Calculations on Ti3Co3Te2O16 [#8] with r2SCAN+U shifted to the HSE06 gap yield a n (λ = 589 nm, E at 21° to c) of 2.17, a n(589 nm) at 22° from the a axis of 2.46 and a principal refractive index at 589 nm approximately along b* of 2.59.
With r2SCAN shifted to the HSE06 gap, we obtain for ZnSrKF6 [#74] a real part of the refractive index for E ∥ a at 589 nm of 1.50, a b-axis refractive index at 589 nm of 2.52 and a n (E ∥ c, λ = 589 nm) of 2.76.
Calculations on SnPbCa4 [#123] with r2SCAN shifted to the HSE06 gap yield an ordinary-ray index of refraction at a wavelength of 589 nm of 3.24 and a n (E ∥ c, λ = 589 nm) of 3.15.
With r2SCAN shifted to the HSE06 gap, we obtain for RuEuBa2O6 [#12] a b-axis refractive index at 589 nm of 2.52, a n (λ = 589 nm, E at 6° to c) of 2.54 and a n(589 nm) nearly ⊥ bc of 2.66.
With r2SCAN+rVV10 shifted to the HSE06 gap, we obtain for Sr4SbPBr2 [#10] a n(589 nm) nearly ⊥ bc of 2.67, a b-axis refractive index at 589 nm of 2.73 and a n (λ = 589 nm, E at 5° to c) of 2.96.
With r2SCAN+U shifted to the HSE06 gap, we obtain for FrCr(SeO4)2 [R-3] an ordinary-ray index of refraction at a wavelength of 589 nm of 1.76 and a n (E ∥ c, λ = 589 nm) of 1.74.
With r2SCAN shifted to the HSE06 gap, we obtain for TiLi4Se4 [#121] an ordinary-ray index of refraction at a wavelength of 589 nm of 2.33 and a n (E ∥ c, λ = 589 nm) of 2.34.
Calculations on stannic sulfide [#166] with r2SCAN+rVV10 shifted to the HSE06 gap yield an ordinary-ray index of refraction at a wavelength of 589 nm of 2.80 and a n (E ∥ c, λ = 589 nm) of 2.62. When SnS2 (P-3m1) is measured, the refractive index is 2.85 (in the basal plane) and the refractive index is 2.16 (along c).
With r2SCAN+rVV10 shifted to the HSE06 gap, we obtain for K2Na2HgP2 [R-3m] an ordinary-ray index of refraction at a wavelength of 589 nm of 2.31 and a n (E ∥ c, λ = 589 nm) of 3.40.
Calculations on In3FrCl8 [#164] with r2SCAN+rVV10 shifted to the HSE06 gap yield an ordinary-ray index of refraction at a wavelength of 589 nm of 1.68 and a n (E ∥ c, λ = 589 nm) of 1.75.
With r2SCAN+U shifted to the HSE06 gap, we obtain for Mn5Li5O12 [#12] an index of refraction at 589 nm almost perpendicular to the ab-plane of 2.09, a b-axis refractive index at 589 nm of 2.49 and a n(589 nm) at 5° from the a axis of 2.57.
Calculations on C11H12O5S [#2] with r2SCAN+rVV10 shifted to the HSE06 gap yield a n(589 nm) at 57° from the a axis of 1.58, a n(589 nm) at 35° from the a axis of 1.78 and a n (λ = 589 nm, E at 31° to c) of 1.88.
With r2SCAN shifted to the HSE06 gap + SOC, we obtain for Mg3BiSb [P-1] a real part of the refractive index for E ∥ a at 589 nm of 3.71, a n (λ = 589 nm, E at 39° to c) of 3.78 and a refractive index at 589 nm for light polarized at 33° to b of 4.08.
Calculations on NaAmO5C [#194] with r2SCAN shifted to the HSE06 gap yield an ordinary-ray index of refraction at a wavelength of 589 nm of 1.90 and a n (E ∥ c, λ = 589 nm) of 2.01.
With r2SCAN shifted to the HSE06 gap + SOC, we obtain for YNaAt4 [#10] a n(589 nm) at 44° from the a axis of 2.35, a n (λ = 589 nm, E at 44° to c) of 2.44 and a b-axis refractive index at 589 nm of 2.51.
Calculations on FeCsSbCl6 [#5] with r2SCAN+U+rVV10 shifted to the HSE06 gap yield an index of refraction at 589 nm almost perpendicular to the ab-plane of 1.86, a n(589 nm) at 4° from the a axis of 1.90 and a b-axis refractive index at 589 nm of 1.91.
Calculations on La2TeS2 [Immm] with r2SCAN+rVV10 shifted to the HSE06 gap yield a real part of the refractive index for E ∥ a at 589 nm of 2.70, a b-axis refractive index at 589 nm of 2.39 and a n (E ∥ c, λ = 589 nm) of 2.56.
With r2SCAN+U+rVV10 shifted to the HSE06 gap, we obtain for KYCrCl6 [C2/c] a n (λ = 589 nm, E at 35° to c) of 1.65, a n(589 nm) at 38° from the a axis of 1.69 and a b-axis refractive index at 589 nm of 1.69.
Calculations on YSr2CsBr8 [#10] with r2SCAN+rVV10 shifted to the HSE06 gap yield a n (λ = 589 nm, E at 25° to c) of 1.75, a n(589 nm) at 25° from the a axis of 1.78 and a b-axis refractive index at 589 nm of 1.78.
Calculations on TiBaS4 [#15] with r2SCAN+rVV10 shifted to the HSE06 gap yield a n (λ = 589 nm, E at 34° to c) of 2.52, a b-axis refractive index at 589 nm of 2.59 and a n(589 nm) at 28° from the a axis of 2.88.
With r2SCAN+rVV10 shifted to the HSE06 gap, we obtain for Rb2CaSe2O6 [#166] an ordinary-ray index of refraction at a wavelength of 589 nm of 1.65 and a n (E ∥ c, λ = 589 nm) of 1.53.
With r2SCAN+rVV10 shifted to the HSE06 gap, we obtain for Cs5PTe [P4/mmm] an ordinary-ray index of refraction at a wavelength of 589 nm of 3.13 and a n (E ∥ c, λ = 589 nm) of 2.82.
With r2SCAN+rVV10 shifted to the HSE06 gap, we obtain for PuRb2O2Cl4 [#12] a n(589 nm) at 23° from the a axis of 1.78, a n (λ = 589 nm, E at 31° to c) of 1.79 and a b-axis refractive index at 589 nm of 1.82.
Calculations on URbGeO5 [#15] with r2SCAN+U shifted to the HSE06 gap yield a n(589 nm) at 15° from the a axis of 1.84, a b-axis refractive index at 589 nm of 1.87 and a n (λ = 589 nm, E at 11° to c) of 1.91.